Simulation summary

formula & symmetry & system & theory & remark & result \\
\hline
4H-SiC & - & point defect Ti(C), 4H polytype, hexagonal (h) C site, charge +2, Ti relaxed off the site, like an interstitial beside a vacancy, no free-carrier scattering, 1e20 defects/cm³, averaged over directions & PBEsol (partly with r²SCAN force constants) + T-matrix and Boltzmann transport & the same calculation in r2SCAN missed its lab check on dopants that give free carriers; from a small supercell, whose images affect the defect strongly & lattice thermal conductivity at 300 K (with only the defect's mass change) 258 W/(m K) \\
wurtzite AlN & P63mc & point defect Co(Al), neutral, 4 unpaired electrons, 1e20 defects/cm³, averaged over directions & HSE06 (partly with r²SCAN force constants) + T-matrix and Boltzmann transport & the same calculation in r2SCAN missed its lab check; leaves out scattering by the defect's spin or reorientation & lattice thermal conductivity at 300 K (free paths limited by boundaries to 20 nm) 29.9 W/(m K); lattice thermal conductivity at 300 K (free paths limited by boundaries to 100 nm) 63.0 W/(m K); lattice thermal conductivity at 300 K (free paths limited by boundaries to 1000 nm) 107 W/(m K) \\
zincite (ZnO) & - & point defect Ti(Zn), charge +2, no free-carrier scattering, 1e20 defects/cm³, averaged over directions & HSE06 (partly with r²SCAN force constants) + T-matrix and Boltzmann transport & the same calculation in r2SCAN missed its lab check on dopants that give free carriers & lattice thermal conductivity at 300 K (with only the defect's mass change) 53.0 W/(m K) \\
ZnInGaO4 & R3m & P on O's site, ordered model, (3 Ga + 1 Zn)-coordinated O site, charge +1, P relaxed off the site, no free-carrier scattering, 1e20 defects/cm³, averaged over directions & r²SCAN + T-matrix and Boltzmann transport & this method missed its lab check on dopants that give free carriers; the defect's scattering is probably a little low; the real, disordered material conducts heat much less well & lattice thermal conductivity at 300 K (with only the defect's force-constant change) 18.9 W/(m K) \\
zinc-blende InAs & F-43m & point defect Ge(As), charge -1, no free-carrier scattering, 1e20 defects/cm³ & HSE06 (partly with r²SCAN force constants) + T-matrix and Boltzmann transport & the same calculation in r2SCAN missed its lab check on dopants that give free carriers; the defect's scattering is probably a little low; the change in the bonds probably reaches beyond the atoms calculated & lattice thermal conductivity at 300 K (with only the defect's force-constant change) 24.5 W/(m K) \\
bixbyite In2O3 & Ia-3 & point defect Nb(In), C2-symmetric In site, charge +2, no free-carrier scattering, 1e20 defects/cm³ & r²SCAN + T-matrix and Boltzmann transport & this method missed its lab check on dopants that give free carriers; the defect's scattering is probably a little low & lattice thermal conductivity at 300 K (with only the defect's force-constant change) 12.3 W/(m K) \\
zinc-blende AlAs & F-43m & point defect B(As), charge -2, no free-carrier scattering, 1e20 defects/cm³ & HSE06 (partly with r²SCAN force constants) + T-matrix and Boltzmann transport & the same calculation in r2SCAN missed its lab check on dopants that give free carriers; the defect's scattering is probably a little low & lattice thermal conductivity at 300 K (with only the defect's force-constant change) 68.1 W/(m K) \\
tetragonal rutile SnO2 & - & point defect As(Sn), charge +1, no free-carrier scattering, averaged over directions & HSE06 (partly with r²SCAN force constants) + T-matrix and Boltzmann transport & the same calculation in r2SCAN missed its lab check on dopants that give free carriers; the defect's scattering is probably a little low & lattice thermal conductivity at 300 K (1e17 defects/cm³) 47.7 W/(m K); lattice thermal conductivity at 300 K (1e18 defects/cm³) 47.6 W/(m K); lattice thermal conductivity at 300 K (1e19 defects/cm³) 46.8 W/(m K); lattice thermal conductivity at 300 K (1e20 defects/cm³) 40.9 W/(m K); lattice thermal conductivity at 300 K (1e21 defects/cm³) 24.2 W/(m K) \\